{"compound": "Ru2Cl3Br3", "space_group": "Amm2, no. 38", "method": "r2SCAN+rVV10", "density of states within about 0.2 eV of the Fermi energy [states/eV per atom]": 0.687}
{"compound": "wurtzite SiGe", "space_group": "P63mc, no. 186", "system": "under biaxial strain of +1.2% in the (11-20) plane", "method": "GFN1-xTB (tight binding)", "cell volume per atom [A^3/atom]": 23.5}
{"compound": "ScInN2", "space_group": "R-3m, no. 166", "system": "uniaxial [0001] strain of +1.5%", "method": "GGA-PBE", "lowest optical phonon frequency at Γ (imaginary shown as negative) [cm^-1]": 117.2, "mean clamped-ion dielectric constant": 9.335}
{"compound": "SnGe6Si", "space_group": "Cm, no. 8", "system": "under biaxial strain of +3% in the (001) plane", "method": "GFN1-xTB (tight binding)", "cell volume per atom [A^3/atom]": 25.7}